Simulation summary

With GGA-PBEsol, we obtain for the (110) facet of Hf2Au3Cu (space group P4mm) (7.4 Å film) a density of states within about 0.2 eV of the Fermi level of 0.514 states/eV per atom.

With r2SCAN+D3(BJ)-ATM, we obtain for the neutral point defect Vac_O (site 1 of 4) in HfGe3O8 (space group P2/m) (48-atom cell) a calculated widest gap near the Fermi level of 1.753 eV and a calculated gap between filled and empty levels of 1.753 eV.

With GGA-PBEsol, we obtain for Ga3SiCP2N (space group Pm) a bulk modulus of 129 GPa.

Calculations on Ba3SrCa2 (space group P4/mmm) with GGA-PBEsol yield an elastic constant C33 of 13.39 GPa, an elastic constant C44 of 11.83 GPa and a Poisson's ratio (Hill average) of 0.289.

Calculations on the point defect Si_Al (next to 9 Al and 3 Cu) in CoCuAl4 (space group P3m1) (1 in 16) with GGA-PBEsol yield a density of states within about 0.4 eV of the Fermi level of 0.494 states/eV per atom, a spin polarisation near the Fermi level of -14.35 %, a net spin moment of the cell of 2.339 μB and a largest spin moment on one atom of 0.625 μB.

With BEEF-vdW, we obtain for the (010) facet of PbSn5Se6 (space group C2/m) (12.7 Å film) (remark: doubtful: it includes the strain energy of another functional's geometry) a surface energy of 0.24 J/m².

With HSE, we obtain for Mg2Cd2S2TeSe (space group P4/mmm) a calculated band gap of 0.00 eV.

With HSE, we obtain for EuC2 (space group I4/mmm) a density of states within about 0.2 eV of the Fermi level of 0.408 states/eV per atom, a spin polarisation near the Fermi level of 82.82 % and a largest spin moment on one atom of 6.685 μB.

Calculations on the neutral point defect Vac_Au in NiAu2Zn (space group P4/mmm) (32-atom cell, from the pure elements) with HSE (remark: doubtful: it includes the strain energy of another functional's geometry) yield a formation energy of 1.16 eV.

With PET-OMAD-S (machine-learned potential), we obtain for the (001) facet of TiTa2Ge6 (space group C222) (6.7 Å film) a surface energy of 1.87 J/m².

Calculations on the (100) facet of Sr2NiO3Cl (space group P4/nmm) (5.7 Å film) with HSE yield a density of states within about 0.2 eV of the Fermi level of 0.069 states/eV per atom, a spin polarisation near the Fermi level of -19.17 % and a largest spin moment on one atom of 1.224 μB.

Calculations on PtAgCuAl9 (space group P4mm) with rev-vdW-DF2 yield a density of states within about 0.4 eV of the Fermi level of 0.293 states/eV per atom.